Crystal, Symmetry, Case, Method, Remark, net magnetization [μB/atom]
Hf₅Co₄Zn, No. 123, "(110) surface, film thickness 8.9 Å", HISS, -, 0.24
zircon-type NdCrO₄, -, "(110) surface, film thickness 5.1 Å", HSE12s, -, 0.67
V5MnRu6, Cmmm, "(010) surface, 12.6 Å film", PBEsol, not the ground state, 0.33
TlMnVCl₆, No. 149, "(11-20) surface, film thickness 6.3 Å", PBEsol, -, 0.78
Co₈Sn, No. 139, "(101) surface, film thickness 9.7 Å", PBEsol, -, 1.40
Fe₅Al₃, No. 65, -, HSE06, -, 1.57
VPt3, Pm-3m, "(311) surface, 3.5 Å film", HSE06, -, 0.53
Mn2Ga2Ge, P-3m1, "(10-10) surface, 10.6 Å film", HSE06, -, 1.33
IrCo, No. 164, "(10-10) surface, film thickness 6.9 Å", HISS, -, 1.15
Cs₂SrMnBr₆, No. 164, -, HSE06, -, 0.50
CrZrTaC₃, No. 44, -, HSE06, -, 0.46
Tl₂MnSiSe₄, No. 121, -, r²SCAN, not the ground state, 0.62
LiCeCu₂P₂, No. 164, "(11-20) surface, film thickness 7.9 Å", PBEsol, -, 0.15
CoAl₅, No. 164, "(10-10) surface, film thickness 4.9 Å", LDA+SOC, doubtful, 0.06
CrIrAl2, Fm-3m, "(110) surface, 4.2 Å film", PBEsol, -, 0.99
RbRuF₆, No. 166, -, r2SCAN+D3(BJ)-ATM, -, 0.38
MnSbTe, No. 156, "atomically thin sheet, 1-layer", rVV10, -, 0.90
Mn2Fe3Pd3Ni2, P4mm, "(110) surface, 5.7 Å film", HSEsol, not the ground state, 2.11
Mn₃Fe₆Co₄Ni₂, No. 2, -, PBEsol, doubtful, 0.80
RuIr₃Co, -, "(001)-cut slab, ca. 10 Å thick, in the ordered crystal's own setting, outermost Ir sites occupied by Cu", PBEsol, -, 0.29
IrCo₂, No. 12, "(100) surface, film thickness 8.9 Å", TM, -, 1.43
Ta₂NbCo₉, No. 166, "(0001) surface, film thickness 18.5 Å", r²SCAN, -, 0.51
MnCo₄Ni₈, No. 12, -, r²SCAN, -, 1.25
BaAg2VS4, I222, "(010) surface, 7.0 Å film", r²SCAN, -, 0.12
VOF, P41212, "(001) surface, 4.6 Å film", HSE12, -, 0.67
Fe₂CoPd₃, No. 123, -, r²SCAN, -, 1.55
U2Co2Sn, P4/mbm, "(100) surface, 7.2 Å film", r²SCAN, doubtful, 0.72
Ni₂Pd₂CuAg, No. 2, -, PBEsol, -, 0.23
O3-CoO₂, -, "atomically thin sheet, 1-layer", LDA, -, 0.32
BaIr, R-3m, "(11-20) surface, 8.7 Å film", PBEsol, doubtful, 0.07
ZrCoPt₂, No. 139, "(100) surface, film thickness 7.8 Å", PBEsol, -, 0.30
GeTiSe₃, No. 148, "atomically thin sheet, 1-layer", r²SCAN, -, 0.14